[GGA-PBEsol] NaTiS2 (P-3m1): energy of formation = -1.4 eV per atom
[HSE06] NbMo2Se4Te2 (P3m1): calculated band gap = 0.0 eV
[PET-MAD-S 1.6 (machine-learned potential)] rhombohedral Ca4CdPb2 (R-3m, rhombohedral): volume = 32 Å³ per atom
[MACE-MPA-0 (machine-learned potential)] cubic Cr11Si5 (Pm-3m, cubic): energy of formation = -0.2 eV per atom
[PBEsol+DMFT] MnAu9Cu2 (P4/mmm): largest lasting moment of a d shell in the paramagnet = 3.957 μB, largest instantaneous moment of a d shell = 4.032 μB
[MACE-MPA-0 (machine-learned potential)] monoclinic Ag3Cd2BiO6 (C2/m, monoclinic) (remark: without LO-TO splitting): top optical phonon = 521 cm⁻¹
[r2SCAN+D4] tetragonal Li2MgHgF6 (P4/mmm, tetragonal): calculated band gap = 0.6 eV
[HSE06] orthorhombic NbNi2Al8 (Immm, orthorhombic), (100) in-plane biaxial strain of +1.5%: volume = 15 Å³ per atom
[HSE06] tetragonal Hf6ZrTiN2 (P4/mmm, tetragonal): density of states within about 0.2 eV of the Fermi level = 0.699 states/eV per atom
[TPSSh] double perovskite Sr2AlTaO6, ε = +2% along [110], all other strain components zero: calculated smallest direct gap = 4.494 eV, median energy of the optical transitions = 10.19 eV
[r²SCAN] moganite (SiO2) (C2/c, monoclinic), +4.5% shear deformation between [010] and [001]: mean distance to the nearest neighbour = 1.612 Å, shortest distance from Si to its first shell of neighbours = 1.610 Å, longest distance from Si to its first shell of neighbours = 1.623 Å
[HSE06+D3] monoclinic C4H7N3Se2 (P21/c, monoclinic): density = 2.233 g/cm³, mean distance to the nearest neighbour = 1.243 Å, lattice constant a = 6.058 Å, lattice constant b = 8.801 Å, lattice constant c = 14.23 Å, β of the conventional cell = 90.20 °
[SevenNet-0 (machine-learned potential)] orthorhombic SrCaSn2O6 (Pmn21, orthorhombic): energy of formation = -2.3 eV per atom
[BEEF-vdW] trigonal IrNi3Cu6Al2 (P3m1, trigonal): energy of formation = -0.1 eV per atom
[MACE-MPA-0 (machine-learned potential)] trigonal Mg3HfRh8 (P3m1, trigonal): elastic constant C44 = 22.27 GPa, Poisson's ratio (Hill average) = 0.376, longitudinal speed of sound in a polycrystal = 4.689 km/s, transverse speed of sound in a polycrystal = 2.092 km/s, elastic Debye temperature = 278.3 K
[r²SCAN] cubic Mn4FeRu3Ni4Ga4 (P-43m, cubic): energy of formation = -0.3 eV per atom
[r²SCAN] hexagonal MoWN2 (P-6m2, hexagonal): lattice constant a = 2.861 Å, lattice constant c = 17.25 Å, density = 12.54 g/cm³, mean distance to the nearest neighbour = 2.176 Å, shortest distance from Mo to its first shell of neighbours = 2.180 Å, longest distance from Mo to its first shell of neighbours = 2.229 Å
[rMS-RPBEl] trigonal Ba3FeSb2O6 (P-3m1, trigonal): density of states within about 0.4 eV of the Fermi level = 0.391 states/eV per atom, spin polarisation near the Fermi level = -46.13 %, largest spin moment on one atom = 3.707 μB
[SCAN] orthorhombic Mg8SeTe7 (Pmm2, orthorhombic): hole mass (harmonic mean over directions) = 0.473 m_e
[GGA-PBEsol] trigonal MoRuIrO6 (P3m1, trigonal), (0001) in-plane biaxial strain of -2.4%: strain normal to the (0001) plane = 3.180 %
[HSE06] tetragonal SnPb4S2Te3 (I4mm, tetragonal): calculated smallest direct gap = 0.433 eV
[PBEsol+SOC] tetragonal Hf5Hg4Al (P4/mmm, tetragonal): volume = 19 Å³ per atom
[HSE06] orthorhombic In6TaVO8 (Pmm2, orthorhombic), (001) in-plane biaxial strain of +1.6%: lattice constant a = 6.020 Å, lattice constant b = 8.005 Å, lattice constant c = 6.665 Å, density = 5.422 g/cm³, mean distance to the nearest neighbour = 2.012 Å, shortest distance from Ta to its first shell of neighbours = 1.841 Å
[SCAN] hexagonal Na3Ba3As2Bi (P-62m, hexagonal), at p = 3 GPa: mean electron mass = 0.27 electron masses